{"formula": "hexagonal B7 In1 N8", "sg": "P-6m2", "xc": "r2SCAN+rVV10", "remark": "doubtful", "electronic DOS in a window of about ±0.4 eV centered on the Fermi energy [states/eV per atom]": 0.059}